DFT results

rVV10 gives C6H4Br2O2Se [Pc] (at 0.5 GPa) (remark: without LO-TO splitting) a highest Γ-point phonon frequency of 3059 cm^-1.
DFT-PBEsol predicts that Al6O [R-3m] (remark: without LO-TO splitting) has a highest Γ-point phonon frequency of 666 cm^-1.
PET-OMat-S (machine-learned potential) gives CrPt6Sn [P4/mmm] (remark: without LO-TO splitting) a highest Γ-point phonon frequency of 211 cm^-1.
DFT-PBEsol predicts that Pt6NiBi [No. 123] (remark: without LO-TO splitting) has a highest Γ-point phonon frequency of 196 cm^-1.
PET-OMat-S (machine-learned potential) predicts that L21 Ni2FeAl (remark: without LO-TO splitting) has a highest Γ-point phonon frequency of 318 cm^-1.
DFT-PBEsol predicts that Sr2Ni3Ag4 [No. 69] (remark: without LO-TO splitting) has a highest Γ-point phonon frequency of 200 cm^-1.
PET-OMAD-S (machine-learned potential) gives Ga4Al2N5Sb [No. 8] (remark: doubtful: it relaxed to a cell whose proportions differ from the given one's by over 8%; without LO-TO splitting) a highest Γ-point phonon frequency of 716 cm^-1.
PET-MAD-S 1.6 (machine-learned potential) gives CdTi2Mo [P4/mmm] (remark: without LO-TO splitting) a highest Γ-point phonon frequency of 286 cm^-1.